Compound & System & Functional & Remark & Result \\
\hline
bare Cu(111) & reaction C4H7O2* + H2 → nPrCOOH + H* at a full inhibitor layer of butanoic acid (bound by nPrCOOH → C4H7O2* + ½ H2; 6.1 per nm²), 1.48 nm² cell & r²SCAN+rVV10 & - & H–O separation at the saddle point for the bond that forms 1.33 Å; transition-state distance of the cleaved H-H bond 0.96 Å; shorter of the two scissile oxygen–copper bond distances at the transition state 2.01 Å; longer of the two scissile O–Cu bond lengths in the TS geometry 3.00 Å; minimum possible magnitude of the transition state's imaginary frequency 731 cm⁻¹; ZPE(TS) − ZPE(separated reactants) 0.06 eV \\
NH$_2$/NH-terminated amorphous Si$_3$N$_4$ (4.3 NH$_2$/nm², 4.3 NH/nm²) & tetrakis(dimethylamido)hafnium adsorbed on a full inhibitor layer of (3-aminopropyl)triethoxysilane (bound by APTES → SiC9H22NO3* + H*; 1.7 per nm²), less one molecule per cell,, lateral cell area 1.16 nm², under 10 Pa of gas & transition-state theory on HSE06-D3(BJ)//r²SCAN+rVV10 & not checked against measurements; one patch of a glass that a learned potential made; the slab has a lower form; with estimated vibrations & log10 θ$_{eq}$ of the intact molecule at 250 °C, neglecting reactions -11.8 \\
amorphous HfO2 with 6.7 OH per nm² & reaction O-H* + Hf(NMe2)4 → O-Hf(NMe2)3* + HNMe2 (Hf(NMe2)4 = tetrakis(dimethylamido)hafnium) at a full inhibitor layer of butyl(dimethylamino)dimethylsilane (bound by SiMe2(nBu)(NMe2) + H* → SiC6H15* + C2H7N; 2.5 per nm²), 1.19 nm² cell & r²SCAN+rVV10 & a surface atom is drawn up, over an unknown barrier; an unconfirmed saddle; one patch of a glass that a learned potential made & d$_{TS}$(H–N), reacting atoms 1.38 Å; d$_{TS}$(Hf–O), reacting atoms 2.35 Å; d$_{TS}$(O–H), reacting atoms 1.16 Å; d$_{TS}$(Hf–N), reacting atoms 2.21 Å \\
bare W(110) & TaCl5 adsorbed on a full inhibitor layer of butanethiol (bound by BuSH → C4H9S* + ½ H2; 6.1 per nm²), 1.48 nm² cell, gas at 10 Pa & transition-state theory on r²SCAN+rVV10 & not checked against measurements; with estimated vibrations & log10 θ$_{eq}$ of the intact molecule at 400 °C, neglecting reactions -8.6 \\
bare Mo(110) & reaction C5H13O2Si* + H2 → C5H14O2Si + H* at a full inhibitor layer of trimethoxy(propyl)silane (bound by Si(nPr)(OMe)3 → SiC5H13O2* + CH2O* + ½ H2; 2.0 per nm²), 1.54 nm² cell & RPBE//r²SCAN+rVV10 & r2SCAN+rVV10 missed its lab check on layers' densities and losses & reaction energy from the separated reactants to the adsorbed products -0.04 eV; overall reaction energy, separated reactants to separated products -1.12 eV; desorption energy of the gaseous by-product -1.08 eV \\
TiN(111), with a full layer of O in the places of the next N, and H on one O in three, carrying the product of O-H* + MoCp2H2 → O-MoH(C5H5)2* + H2 & reaction MoH(C5H5)2* + H2 → MoH2(C5H5)* + CpH, 0.93 nm² cell, gas at 10 Pa & transition-state theory on optB88-vdW//r²SCAN+rVV10 & not checked against measurements; from a constrained structure, not a true saddle; the precursor's own reaction is doubtful; the reference surface relaxed to a lower form; with estimated vibrations & log10 of the net turnover frequency in s⁻¹ at 150 °C, neglecting competing reactions -12.0; log10 of the net turnover frequency in s⁻¹ at 250 °C, neglecting competing reactions -9.2; log10 of the net turnover frequency in s⁻¹ at 350 °C, neglecting competing reactions -7.2; log10 of the net turnover frequency in s⁻¹ at 450 °C, neglecting competing reactions -5.8 \\
bare Ru(0001) surface & reaction Ru(tmm)(CO)3 → C7H5O3Ru* + H* (by C-H scission; Ru(tmm)(CO)3 = tricarbonyl(trimethylenemethane)ruthenium) at a full inhibitor layer of phenylphosphonic acid (bound by PhPO3H2 → PC6H6O3* + ½ H2; 1.9 per nm²), lateral cell area 1.57 nm², under 10 Pa of gas & transition-state theory on r²SCAN+rVV10 & not checked against measurements; from a constrained structure, not a true saddle; the inhibitors move aside, over an unknown barrier; the top is only an upper limit; the top may be a constrained point on the way into the layer; with estimated vibrations & log10 of the frequency factor for reaction of the adsorbed molecule in s⁻¹ at 250 °C 12.5 \\
methylated a-SiO$_2$ representing SiOCH, with surface densities of 2.8 nm⁻² for Si-CH$_3$ and 1.4 nm⁻² for OH & reaction O-[C3H9Si]* + Mn(iPr-amd)2 → O-Mn(iPr-amd)* + [C3H9Si]iPr-amd (Mn(iPr-amd)2 = bis(N,N'-diisopropylacetamidinato)manganese) at a full inhibitor layer of (dimethylamino)trimethylsilane (bound by SiMe3(NMe2) + H* → SiC3H9* + C2H7N; 0.7 per nm²), simulation cell cross-section 1.45 nm² & r²SCAN+rVV10 & one patch of a glass that a learned potential made; the slab may have a lower form & d$_{TS}$(Si–N), reacting atoms 2.26 Å; d$_{TS}$(Mn–O), reacting atoms 3.19 Å; d$_{TS}$(Si–O), reacting atoms 1.77 Å; TS Mn···N distance, shorter reacting contact 2.09 Å; longer of the two reacting Mn-N distances at the TS 2.27 Å \\
a-Ta$_2$O$_5$ with an OH site density of 4.7 sites/nm² & MoCl5 adsorbed on a full inhibitor layer of trimethoxy(propyl)silane (bound by Si(nPr)(OMe)3 + H* → SiC5H13O2* + CH4O; 1.6 per nm²), less one molecule per cell,, simulation cell cross-section 1.27 nm² & r²SCAN+rVV10 & not checked against measurements; one patch of a glass that a learned potential made; the slab has a lower form & molecular adsorption energy (negative if bound) -1.40 eV \\
bare β-Mo2N(001) & reaction Hf(NMe2)4 → C8H23HfN4* + H* (by C-H scission, on the surface's metal atoms; Hf(NMe2)4 = tetrakis(dimethylamido)hafnium), simulation cell cross-section 1.44 nm² & r²SCAN+rVV10 & not checked against measurements; its electronic state is in doubt; r2SCAN+rVV10's magnetism here may be an artefact; the slab has a lower form & reaction energy from the separated reactants to the adsorbed products -4.35 eV \\
hydroxylated monoclinic ZrO$_2$($\bar{1}$11) slab with 4.5 bridging OH groups per square nanometre, bearing the O-H* + MoO$_2$Br$_2$ → O-MoO$_2$Br* + HBr product & reaction MoO2Br* + H2 → MoHO2* + HBr, lateral cell area 1.33 nm², under 10 Pa of gas & transition-state theory on r²SCAN+rVV10 & not checked against measurements; the adsorbed and transition states count from slightly different forms of the surface; the reference surface relaxed to a lower form & log10 of the net turnover frequency in s⁻¹ at 150 °C, neglecting competing reactions -15.4; log10 of the net turnover frequency in s⁻¹ at 250 °C, neglecting competing reactions -11.9; log10 of the net turnover frequency in s⁻¹ at 350 °C, neglecting competing reactions -9.6; log10 of the net turnover frequency in s⁻¹ at 450 °C, neglecting competing reactions -7.9 \\
amorphous Al2O3 with 7.2 F per nm² & bis(ethylcyclopentadienyl)ruthenium adsorbed on a full inhibitor layer of (dimethylamino)trimethylsilane (bound by SiMe3(NMe2) → SiMe3(NMe2)*; 0.9 per nm²), 1.11 nm² cell & r²SCAN+rVV10 & not checked against measurements; crowded by its periodic images; one patch of a glass that a learned potential made; the slab has a lower form & molecular adsorption energy (negative if bound) -1.04 eV \\
Co native oxide surface model: wurtzite CoO(0001), 5.7 OH/nm², all bridging & Hf(NO3)4 adsorbed, simulation cell cross-section 1.40 nm² & r²SCAN+rVV10 & includes a rearrangement of the surface; the adsorbed molecule has a nearly broken bond & shortest adsorbate–surface Hf–O distance (Hf of the adsorbate, O of the surface) 1.87 Å; shortest adsorbate–surface O–Co distance (O of the adsorbate, Co of the surface) 2.04 Å; shortest adsorbate–surface O–H distance (O of the adsorbate, H of the surface) 2.18 Å; maximum Hf-O bond elongation upon adsorption 48 %; Bader charge of the adsorbate -0.53 e \\